DFT results

crystal & system & theory & remark & quadrupole coupling C_Q of ¹¹⁵In [MHz] \\
\hline
amorphous In-Ga-Zn oxide (In:Ga:Zn = 10:1:1) & In atom (bonded to 6 O; 2.89 Å from the defect) at interstitial H (charge +1; as a hydroxyl; nearest metals In at 2.8 Å, In at 2.9 Å, In at 2.9 Å, In at 3.0 Å and In at 3.0 Å) & LAK on r²SCAN geometries & such values missed their lab check, which had only other elements; a learned potential made the glass; includes a lasting rearrangement of the glass & 129 \\
a-In–Ga–Zn–O with cation ratio In:Ga:Zn = 3:2:1 & In atom (bonded to 5 O; 3.46 Å from the defect) at an O vacancy holding one H (charge +1; as H on metal; the missing O was bonded to 1 In, 1 Ga and 2 Zn; nearest metals In at 2.0 Å, Zn at 2.1 Å, Zn at 2.3 Å, Ga at 2.5 Å and In at 3.6 Å) & LAK on r²SCAN geometries & such values missed their lab check, which had only other elements; a learned potential made the glass; includes a lasting rearrangement of the glass & -188 \\